Computed values

With r²SCAN, we obtain for BaCrO3 in Pm-3m (on the lattice of BaMoO3) a mean nearest-neighbour distance of 2.188 Å and an average Cr-site bond length (6 nearest neighbors) of 2.021 Å.
With GGA-PBE, we obtain for a freestanding sheet of Sb2SeTe2 (under an in-plane biaxial strain of +0.5%) a wavenumber of the lowest-lying optical phonon at the Brillouin zone centre (negative if imaginary) of 45.53 cm-1.
Calculations on InAuSb2 in R3m with RPBE+D3 yield a formation energy of 0.14 eV/atom.
With DFT-LDA, we obtain for orthorhombic MnPtNi2 in Pmm2, #25 (-1% (001) biaxial strain) a net magnetic moment μ of 1.11 μ_B/atom.